DFT results

When BaCaAg2As2 (space group P-3m1) (-1% biaxial strain in the (11-20) plane) is calculated with revPBE0+SOC, the calculated energy band gap is 1.1 eV.
We ran WC on Sc2In2YN5 (space group R3m) and found that its calculated energy band gap is 1.2 eV.
We ran hybrid DFT (HSE06) on La₂Rh₂Ag (space group No. 10) (under biaxial strain of +2.4% in the (001) plane) and found that its calculated energy band gap is 0.0 eV.
When Ba₃Sc₄O₉ (space group No. 166) is calculated with DFT (LDA), the calculated energy band gap is 3.4 eV.
We ran DD-RSH-CAM on Sn₃PbF₄Br₄ (space group No. 8) and found that its calculated energy band gap is 3.6 eV.
When ordered Sn₀.₅Ge₀.₅ (space group No. 8) is calculated with optB86b-vdW, the calculated energy band gap is 0.0 eV.
When ordered PbSe₀.₈Te₀.₂ (space group No. 160) is calculated with hybrid DFT (HSE06), the calculated energy band gap is 1.5 eV.
We ran N12 on PbCdSn2Se4 (space group Pmmm) (+2.25% shear strain between [100] and [010]) and found that its calculated energy band gap is 0.0 eV.
When Ta₂NbAu₆ (space group No. 166) is calculated with hybrid DFT (HSE06), the calculated energy band gap is 0.0 eV.
When NbRhPb (space group No. 216) is calculated with DD-PBE0, the calculated energy band gap is 1.0 eV.
When InTeS (space group No. 63) is calculated with DFT (r2SCAN), the calculated energy band gap is 0.0 eV.
When Ba2Mg3Al (space group R-3m) is calculated with HISS, the calculated energy band gap is 0.0 eV.
When W₃S₅Te (space group No. 8) is calculated with HSE06+D3(BJ), the calculated energy band gap is 1.1 eV.
We ran hybrid DFT (HSE06) on MgZrCu (space group No. 129) and found that its calculated energy band gap is 0.0 eV.
When Cd3Hg2Te5 (space group R3m) is calculated with M08-HX, the calculated energy band gap is 3.0 eV.
When Ca₂CN₂BrI (space group No. 8) is calculated with optB86b-vdW (remark: doubtful: it relaxed to a cell whose proportions differ from the given one's by over 8%), the calculated energy band gap is 4.0 eV.
When ordered Sc₀.₇₅Al₀.₂₅N (space group No. 65) (under biaxial strain of -1% in the (001) plane) is calculated with M05-2X, the calculated energy band gap is 4.1 eV.
We ran r²SCAN+SOC on Zr₂VC (space group No. 187) (at the lattice parameters of Zr₂TiC) and found that its calculated energy band gap is 0.0 eV.
We ran hybrid DFT (HSE06) on In₃Ga₃AlAs₇ (space group No. 160) and found that its calculated energy band gap is 0.7 eV.
When Si2Al3 (space group R-3m) is calculated with HISS, the calculated energy band gap is 0.0 eV.
We ran MS1 on Mg2CdZn3O6 (space group P3m1) (+1.6% biaxial strain in the (10-10) plane) and found that its calculated energy band gap is 1.5 eV.
We ran B1WC on PbAl₂ZrO₆ (space group No. 164) and found that its calculated energy band gap is 1.9 eV.
We ran PBEsol+D3 on LuBrI₂ (space group No. 11) (under biaxial strain of +0.75% in the (010) plane) and found that its calculated energy band gap is 2.4 eV.
When Al₃ZnIn₂ (space group No. 123) is calculated with DFT (LDA), the calculated energy band gap is 0.0 eV.